First-principles data

Crystal	Space group	System	Functional	Remark	Result
Hf4GePN2	P-6m2	(11-20) surface, 6.6 Å film	HSE06 hybrid DFT	-	work function 3.7 eV
WCl4	C2/m	Te substituting for Cl (site 1 of 3), 1 in 24	GW (G₀W₀@r2SCAN)	doubtful	calculated widest gap near the Fermi level 1.229 eV
Au₈CaPt₄	C2/m	neutral Auᵢ center, supercell of 26 atoms	r2SCAN+SOC	-	density of states within about 0.4 eV of the Fermi level 0.419 states/eV per atom
SnPt3Se8	C2/m	Sb substituting for Pt (site 1 of 2), 1 in 6	OFR2	doubtful: it includes the strain energy of another functional's geometry	substitution energy 1.0 eV
GaAl3As4	R3m	neutral As vacancy (site 8 of 8), 48-atom cell	PBEsol+D3	doubtful: the moment doesn't fit the electron count, so bands are partly filled on this k-mesh	net spin moment of the cell 0.755 μB; largest spin moment on one atom 0.214 μB
O₃SiZn ilmenite	-	-	AM05	-	calculated widest gap near the Fermi level 4.009 eV; calculated gap between filled and empty levels 4.009 eV
AgAu₂	I4/mmm	-	EAM (force field)	-	volume 17 Å³/atom
Mg₅PtRh₄	P4/mmm	-	HSE12	-	density of states within about 0.4 eV of the Fermi level 0.294 states/eV per atom
C₅TaWZr₃	R3m	-	HSEsol	-	density of states within about 0.4 eV of the Fermi level 0.210 states/eV per atom
AsMnOZn	P4mm	-	PBEsol+U	-	largest spin moment on one atom 4.362 μB
LuCu2Si2	I4/mmm	(100) surface, 7.7 Å film	r2SCAN meta-GGA	-	mean distance to the nearest neighbour 2.441 Å; distance between the film's outermost nuclei 6.146 Å; shortest distance between two atoms 2.304 Å
In2AsSb	P4/nmm	(100) surface, 8.5 Å film	DFT (PBEsol)	-	surface energy 0.4 J/m2
wurtzite CdS	P63mc	Ir substituting for Cd, 1 in 18	r2SCAN+D3(BJ)	-	net spin moment of the cell 3 μB; largest spin moment on one atom 1.584 μB
AsAu₂RbS₄	I222	(001)-oriented surface, film 8.6 angstroms in thickness	PET-OMAD-S+D3(BJ) (machine-learned potential)	-	surface energy 0.4 J/m2
Hf3Zr4TiN8	R-3m	Se substituting for N (next to 3 Hf and 3 Zr), 1 in 16	r2SCAN meta-GGA	doubtful	substitution energy 5.1 eV
Ti2SiN	P63/mmc	neutral Ti vacancy, 32-atom cell	r2SCAN+D3(BJ)-ATM	-	density of states within about 0.4 eV of the Fermi level 0.401 states/eV per atom